formula	symmetry	system	functional	result	experimental value
SrMgAg2Zn2	P-3m1, no. 164	-	PET-OMat-S (machine-learned potential)	lowest optical phonon at the zone centre (negative if imaginary) 55.93 cm⁻¹	-
strontium uranate	R-3m, no. 166	-	N12	lowest optical phonon at the zone centre (negative if imaginary) 123.3 cm⁻¹; mean electronic relative permittivity 6.295; long-wavelength refractive index (mean over directions) 2.509; birefringence (extraordinary less ordinary index) -0.479	-
V3Zn	Cmmm, no. 65	-	SevenNet-l3i5 (machine-learned potential)	lowest optical phonon at the zone centre (negative if imaginary) 70.11 cm⁻¹	-
strontium orthostannate	Cmce, no. 64	-3% (100) biaxial strain	PBEsol	lowest optical phonon at the zone centre (negative if imaginary) -62.15 cm⁻¹	-
InGa4P5	I-4m2, no. 119	-	r2SCAN	lowest optical phonon at the zone centre (negative if imaginary) 65.87 cm⁻¹; mean electronic relative permittivity 9.492; long-wavelength refractive index (mean over directions) 3.081	-
Ti4NbV3Si4	I-42m, no. 121	-	PBEsol	lowest optical phonon at the zone centre (negative if imaginary) 122.0 cm⁻¹	-
HgZn2Te3	Imm2, no. 44	-	PET-OMAD-S+D3(BJ) (machine-learned potential)	lowest optical phonon at the zone centre (negative if imaginary) 26.51 cm⁻¹	-
Cd4SSeTe2	P-42m	+6.75% shear strain between [001] and [100]	Stillinger-Weber (force field)	lowest optical phonon at the zone centre (negative if imaginary) 77.67 cm⁻¹	-
SrRu2O6	P-31m, no. 162	-	rev-vdW-DF2	lowest optical phonon at the zone centre (negative if imaginary) 104.1 cm⁻¹	-
Li3CuCl4	I-42m, no. 121	-	PBEsol	lowest optical phonon at the zone centre (negative if imaginary) 71.67 cm⁻¹; mean electronic relative permittivity 2.981; long-wavelength refractive index (mean over directions) 1.726; birefringence (extraordinary less ordinary index) -0.003	-
Sc3Al2N5	C2/m	-	r2SCAN	lowest optical phonon at the zone centre (negative if imaginary) 121.9 cm⁻¹	-
gallium nitride	-	+1% (11-20) biaxial strain	r2SCAN	lowest optical phonon at the zone centre (negative if imaginary) 142.0 cm⁻¹; mean electronic relative permittivity 5.500; mean lattice thermal conductivity at 300 K 205.5 W/(m K); lattice thermal conductivity across the c axis at 300 K 208.0 W/(m K); lattice thermal conductivity along the c axis at 300 K 200.6 W/(m K); mean lattice thermal conductivity at 300 K with a single isotope of each element 280.5 W/(m K)	GaN (P63mc): thermal conductivity = 2 W/(cm K) (single crystal, 1e+18 carriers per cm³, in the basal plane, 298 K, n-type, laser flash), thermal conductivity = 2 W/(cm K), or 200 W/(m K) (single crystal, 1e+18 carriers per cm³, along c, 298 K, n-type, laser flash); unstrained GaN (P63mc): thermal conductivity = 1.95 W/(cm K), or 195 W/(m K); unstrained GaN (wurtzite, P63mc): electronic permittivity = 5.35 (high-frequency)
Sb2Se2Te	R3m, no. 160	uniaxial strain ∥ [0001]: -3%, transverse dimensions constant	LDA	lowest optical phonon at the zone centre (negative if imaginary) 58.26 cm⁻¹	-
LiTiRhPb	F-43m, no. 216	+1% uniaxial strain parallel to [001]	PBEsol	lowest optical phonon at the zone centre (negative if imaginary) 163.2 cm⁻¹; mean electronic relative permittivity 22.86; long-wavelength refractive index (mean over directions) 4.782	-
Sc2In2GaN5	R-3m, no. 166	-	MACE-MPA-0 (machine-learned potential)	lowest optical phonon at the zone centre (negative if imaginary) 65.05 cm⁻¹	-
CdSiF6	R-3, no. 148	-	r2SCAN	lowest optical phonon at the zone centre (negative if imaginary) 121.1 cm⁻¹; mean electronic relative permittivity 2.109; long-wavelength refractive index (mean over directions) 1.452; birefringence (extraordinary less ordinary index) 0.008	-